Computed values

DFT (LDA) gives NiFeS<sub>4</sub> [P2/m] a shortest interatomic distance d<sub>min</sub> of 2.112 Å. DFT-PBE gives GeSiO<sub>4</sub> [P2<sub>1</sub>/c] a shortest interatomic distance d<sub>min</sub> of 1.775 Å. DFT-PBEsol predicts that W<sub>3</sub>VGe<sub>2</sub>Si<sub>6</sub> [C2/m] has a shortest interatomic distance d<sub>min</sub> of 2.577 Å. DFT-PBE gives Cu5Al [P2/m] a shortest interatomic distance d<sub>min</sub> of 2.558 Å. DFT-PBE predicts that Cu<sub>4</sub>Ni [C2/m] has a shortest interatomic distance d<sub>min</sub> of 2.528 Å. DFT-PBEsol predicts that β-AlGaO<sub>3</sub> has a shortest interatomic distance d<sub>min</sub> of 1.834 Å. DFT-PBEsol gives TiZrN<sub>2</sub> [C2/m] a shortest interatomic distance d<sub>min</sub> of 2.118 Å. DFT-PBE predicts that wolframite-type WMgO<sub>4</sub> [P2/c] has a shortest interatomic distance d<sub>min</sub> of 1.813 Å. DFT (LDA) predicts that arsenopyrite FeAsS has a shortest interatomic distance d<sub>min</sub> of 2.151 Å. DFT-PBEsol predicts that Co<sub>5</sub>Ge<sub>2</sub>Si<sub>3</sub> [C2/m] has a shortest interatomic distance d<sub>min</sub> of 2.334 Å. DFT-PBE predicts that the B1 AgCl(0 0 1) surface (16.8 Å film) (remark: doubtful) has a shortest interatomic distance d<sub>min</sub> of 2.746 Å. DFT-PBEsol gives VHfSe<sub>4</sub> [P2<sub>1</sub>/c] a shortest interatomic distance d<sub>min</sub> of 2.454 Å. DFT (LDA) predicts that Co3Ni2Si10 [C2/m] has a shortest interatomic distance d<sub>min</sub> of 2.262 Å. DFT-PBE gives Ga2Al2N3As [Cm] a shortest interatomic distance d<sub>min</sub> of 1.910 Å. DFT-PBE predicts that Zn<sub>2</sub>Li<sub>3</sub>SbO<sub>6</sub> [C2/m] has a shortest interatomic distance d<sub>min</sub> of 2.018 Å. DFT-PBEsol gives NiPdSi<sub>2</sub> [P2<sub>1</sub>] a shortest interatomic distance d<sub>min</sub> of 2.396 Å. DFT-PBEsol gives Bi<sub>3</sub>SbSe<sub>2</sub>Te<sub>4</sub> [Cm] a shortest interatomic distance d<sub>min</sub> of 2.749 Å. DFT-PBEsol predicts that CuNi<sub>2</sub>Ru<sub>2</sub> [C2/m] has a shortest interatomic distance d<sub>min</sub> of 2.465 Å. DFT-PBE gives monoclinic Cu<sub>2</sub>GeS<sub>3</sub> a shortest interatomic distance d<sub>min</sub> of 2.249 Å. DFT-PBE gives CuAgCo [P2<sub>1</sub>/m] a shortest interatomic distance d<sub>min</sub> of 2.364 Å. DFT-PBEsol predicts that γ-Y<sub>2</sub>Si<sub>2</sub>O<sub>7</sub> [P2<sub>1</sub>/c] has a shortest interatomic distance d<sub>min</sub> of 1.641 Å. DFT-PBEsol gives Pb5SnSe6 [C2/m] a shortest interatomic distance d<sub>min</sub> of 2.982 Å. DFT-PBE gives AlMo<sub>2</sub>WN<sub>4</sub> [Cm] a shortest interatomic distance d<sub>min</sub> of 1.857 Å. DFT-PBEsol gives WNbGe<sub>2</sub>Si<sub>2</sub> [Cm] a shortest interatomic distance d<sub>min</sub> of 2.644 Å.